First-principles data

Compound & Space group & Method & Enthalpy of formation [eV per atom] \\
\hline
SrYZn2Si2 (strontium yttrium zinc silicide) & P-3m1, trigonal & GGA-PBEsol & -0.57 \\
Al3InN2PAs & Cm & PET-OMat-S (machine-learned potential) & -0.35 \\
Pb2GeSeTe2 & Imm2, orthorhombic & r²SCAN & -0.36 \\
AlLa3Y2 & P4/mmm & mBEEF & -0.09 \\
YRbO2 (yttrium rubidium oxide) & R-3m, rhombohedral & LDA & -2.79 \\
YScAu2O6 & P2/m & r²SCAN & -1.95 \\
BaBiBS4 & C2/m, monoclinic & SevenNet-0 (machine-learned potential) & -0.98 \\
Cd2GeS4 & I-42m, tetragonal & MACE-MPA-0 (machine-learned potential) & -0.51 \\